First-principles data

| Compound | Symmetry | Functional | Result |
|---|---|---|---|
| LaAuAl | Imm2 | r²SCAN | average atomic basin volume of lanthanum from Bader analysis 22.7 Å³; average atomic basin volume of gold from Bader analysis 32.5 Å³; average atomic basin volume of aluminum from Bader analysis 15.8 Å³ |
| MgNiB<sub>4</sub> | Cmmm | r²SCAN | unscreened plasma energy of the conduction electrons 3.79 eV; smallest principal Drude plasma energy ħω_p 2.73 eV; lowest plasmon frequency 20.98 eV; fraction of incident sunlight absorbed by an opaque specimen 55 %; daylight transmission at 10 nm thickness 32 %; width of the hyperbolic region 0.00 eV |
| WNiP | P-62m | r²SCAN | tungsten 5d density of states at the Fermi energy per eV per tungsten atom 1.31; nickel 3d density of states at the Fermi energy per eV per nickel atom 0.71; phosphorus 3p density of states at the Fermi energy per eV per phosphorus atom 0.18 |
| LaPtP | P-6m2 | r²SCAN | D(E<sub>F</sub>) 0.40 per eV per atom |
| Rb<sub>3</sub>K<sub>2</sub>As<sub>4</sub> | C2/m | r2SCAN+rVV10 | NN As–As separation 2.41 Å; K–As nearest-neighbor distance 3.42 Å; Rb–As nearest-neighbor distance 3.52 Å |
| Ta<sub>10</sub>Ge<sub>7</sub> | P-31m | r²SCAN | tantalum 5d density of states at the Fermi energy per eV per tantalum atom 0.66; germanium 4s density of states at the Fermi energy per eV per germanium atom 0.015; germanium 4p density of states at the Fermi energy per eV per germanium atom 0.10 |
| rhombohedral Cr2S3 | R-3 | r²SCAN | B<sub>0</sub> 73 GPa |
| Zr<sub>10</sub>Si<sub>3</sub>Sb<sub>3</sub> | P-62m | r²SCAN | formation enthalpy -0.8 eV per atom |
| SrNi2TeO6 | R3 | r2SCAN+U | hydrostatic pressure coefficient of the energy gap 10.2 meV/GPa; calculated hydrostatic deformation potential of the gap (dE_g/dlnV) -1.39 eV; calculated volume deformation potential of the minimum direct band gap -1.62 eV; slope of ln(magnetic moment) vs. ln(volume) 0.09; K 137 GPa |
| Sc<sub>5</sub>ZrN<sub>4</sub> | C2/m | r²SCAN | D(E<sub>F</sub>) 0.31 per eV per atom |
| Rb<sub>4</sub>AsH | C2/c | r2SCAN + spin-orbit coupling | hole-band spin splitting 0.00 meV; coefficient α of the SOC-induced valence-band spin splitting 0.00 eV Å; spin-splitting energy ΔE (CB) 0.00 meV; spin-splitting parameter α of the conduction band 0.00 eV Å |
| LaAgOSe | P4/nmm | HSE | calculated band gap 2.2 eV |
| Rb3UI2Br6 | No. 12 | HSE | calculated band gap 1.5 eV |
| ordered SrGe<sub>0.25</sub>Si<sub>0.75</sub> | Pmm2 | r²SCAN | volume 28 Å³/atom |
| NaCdGe | Imm2 | r²SCAN | reflectivity (450 nm) 55 %; reflectivity (550 nm) 50 %; reflectivity (633 nm) 44 %; reflectivity (650 nm) 43 % |
| C<sub>4</sub>H<sub>17</sub>N<sub>2</sub>O<sub>12</sub>P<sub>3</sub>Zn<sub>2</sub> | Pc | r2SCAN+rVV10 | stiffness coefficient c<sub>46</sub> 1.1 GPa |